Computed values

With r2SCAN+D3(BJ)-ATM, we obtain for the (010) face of Cu2GeSe3 (copper germanium selenide) (Cc, monoclinic) (6.0 Å thick layer) a work function of 5.31 eV.